Computed values

## GaTlTe₂, two-dimensional crystal, uniaxial ΔL/L0 = -0.75% along the in-plane direction orthogonal to a shortest lattice vector
DFT-PBEsol results
energy relative to the unstrained cell: 0.349 meV/atom
uniaxial stress, positive in tension: -0.339 N/m

## SrVSb2 (space group I4/mmm), +0.5% biaxial strain in the (110) plane
MACE-MPA-0 (machine-learned potential) results
energy relative to the unstrained cell: 0.388 meV/atom
mean in-plane stress, positive in tension: 0.441 GPa

## Pb4SnS3Se2 (space group I4mm), -0.5% uniaxial strain along [100]
DFT-PBEsol results
energy relative to the unstrained cell: 0.133 meV/atom
uniaxial stress, positive in tension: -0.300 GPa

## ZrHf₃O₈ (space group Amm2), -1% [001] uniaxial strain
MACE-MPA-0 (machine-learned potential) results
energy relative to the unstrained cell: 0.961 meV/atom
uniaxial stress, positive in tension: -2.759 GPa

## hexagonal close-packed Ag, (0001) in-plane biaxial strain of +3%, no out-of-plane cell relaxation
DFT-PBEsol results
remark: doubtful
energy relative to the unstrained cell: 21.96 meV/atom

## Co5Cu3 (space group P-6m2), -2.4% biaxial strain in the (0001) plane
SevenNet-l3i5 (machine-learned potential) results
energy relative to the unstrained cell: 14.07 meV/atom
mean in-plane stress, positive in tension: -8.777 GPa

## Ge₃SiC (space group R3m), -3% strain along [0001], no Poisson relaxation
DFT-PBEsol results
energy relative to the unstrained cell: 12.13 meV/atom
uniaxial stress, positive in tension: -7.407 GPa

## Rh₅B₄ (space group P6₃/mmc), +2.4% biaxial strain parallel to (101̄0)
DFT-PBEsol results
energy relative to the unstrained cell: 11.62 meV/atom
mean in-plane stress, positive in tension: 7.249 GPa

## TiWHf₂O₈ (space group C2/m), +1.6% biaxial strain parallel to (010)
PET-MAD-S 1.6 (machine-learned potential) results
energy relative to the unstrained cell: 5.416 meV/atom
mean in-plane stress, positive in tension: 4.814 GPa

## W₃S₅Te, two-dimensional crystal, -0.75% in-plane biaxial strain
PET-OMat-S (machine-learned potential) results
energy relative to the unstrained cell: 1.626 meV/atom
mean in-plane stress, positive in tension: -1.158 N/m

## Cs2PtC2 (space group P-3m1), -0.75% biaxial strain in the (10-10) plane
DFT-PBE results
energy relative to the unstrained cell: 1.678 meV/atom
mean in-plane stress, positive in tension: -1.098 GPa

## MoTiN₂O₂ (space group C2/m), -0.5% biaxial strain parallel to (010)
PET-OMat-S (machine-learned potential) results
energy relative to the unstrained cell: 0.541 meV/atom
mean in-plane stress, positive in tension: -1.389 GPa

## La2Zn17 (space group R-3m), +2.25% uniaxial strain along [1-100], other dimensions held
PET-OMat-S (machine-learned potential) results
energy relative to the unstrained cell: 3.236 meV/atom
uniaxial stress, positive in tension: 2.619 GPa

## PbMgO₂ (space group P4/nmm), +0.8% [001] uniaxial strain
DFT-PBEsol results
energy relative to the unstrained cell: -0.035 meV/atom
uniaxial stress, positive in tension: 0.174 GPa

## Ir₃Ti₃GeSi₂ (space group P6̄), +2% biaxial strain parallel to (0001)
PET-OMAD-S (machine-learned potential) results
remark: doubtful
energy relative to the unstrained cell: 12.72 meV/atom
mean in-plane stress, positive in tension: 6.110 GPa

## InGaP2 (space group P3m1), -1.6% biaxial strain in the (0001) plane
PBE+D3 results
energy relative to the unstrained cell: 5.768 meV/atom
mean in-plane stress, positive in tension: -2.545 GPa

## ScAl2N3 (space group P63mc), +1.12% shear strain between [1-100] and [11-20]
DFT-PBEsol results
energy relative to the unstrained cell: 0.406 meV/atom
shear stress: 1.001 GPa

## ZnCd₅O₆ (space group P3̄m1), +1.5% biaxial strain parallel to (0001)
PBEsol+D3 results
energy relative to the unstrained cell: 3.298 meV/atom
mean in-plane stress, positive in tension: 2.886 GPa

## InGaPSb (space group R3m), -0.8% [0001] uniaxial strain
rev-vdW-DF2 results
energy relative to the unstrained cell: 0.594 meV/atom
uniaxial stress, positive in tension: -0.744 GPa

## hexagonal GaN, (101̄0) in-plane biaxial strain of +2.4%, no out-of-plane cell relaxation
PET-OMAD-S+D3(BJ) (machine-learned potential) results
energy relative to the unstrained cell: 17.33 meV/atom
mean in-plane stress, positive in tension: 9.745 GPa

## Fe2PtNi5 (space group P4/mmm), +1% uniaxial strain along [001]
EAM (force field) results
energy relative to the unstrained cell: 0.287 meV/atom
uniaxial stress, positive in tension: 0.840 GPa

## Ti₃ZrO₈ (space group P4̄m2), -2.4% biaxial strain parallel to (110)
rigid-ion Morse (force field) results
energy relative to the unstrained cell: 12.57 meV/atom
mean in-plane stress, positive in tension: -6.990 GPa

## Co₂C (space group Pnnm), shear strain of +3% between the [001] and [010] directions
PET-MAD-S 1.6 (machine-learned potential) results
energy relative to the unstrained cell: 2.418 meV/atom
shear stress: 2.907 GPa

## Ge₃Si (space group P4̄m2), -1% [001] uniaxial strain
DFT (r2SCAN) results
energy relative to the unstrained cell: 0.903 meV/atom
uniaxial stress, positive in tension: -1.110 GPa

## InSe, sheet, -0.5% biaxial strain in its plane
AM05 results
energy relative to the unstrained cell: 0.366 meV/atom
mean in-plane stress, positive in tension: -0.340 N/m

## β-cristobalite SiO₂ (space group Fd3̄m), +3.6% [001] uniaxial strain
DFT (r2SCAN) results
energy relative to the unstrained cell: 6.131 meV/atom
uniaxial stress, positive in tension: 3.449 GPa

## WAlGaO₆ (space group P4̄2₁m), (001) in-plane biaxial strain of +1%, no out-of-plane cell relaxation
DFT-PBE results
energy relative to the unstrained cell: 2.203 meV/atom
mean in-plane stress, positive in tension: 4.193 GPa

## CaCu5-type YCu5 (space group P6/mmm), -0.5% biaxial strain in the (0001) plane
optB88-vdW results
energy relative to the unstrained cell: 0.534 meV/atom
mean in-plane stress, positive in tension: -0.956 GPa

## RhMnGe (space group P6̄2m), -3% strain along [11̄00], no Poisson relaxation
DFT-PBEsol results
remark: doubtful
energy relative to the unstrained cell: 11.27 meV/atom

## monoclinic ZrO₂ (space group P2₁/c), -1% biaxial strain parallel to (001)
PET-OMat-S (machine-learned potential) results
energy relative to the unstrained cell: 2.621 meV/atom
mean in-plane stress, positive in tension: -3.550 GPa

## CuCo7 (space group P4/mmm), -1.5% biaxial strain in the (001) plane, other dimensions held
DFT-PBE results
remark: doubtful
energy relative to the unstrained cell: 6.767 meV/atom

## Ge₉Si (space group I4̄m2), shear strain of +1.5% between the [100] and [001] directions
DFT-PBEsol results
energy relative to the unstrained cell: 0.980 meV/atom
shear stress: 0.929 GPa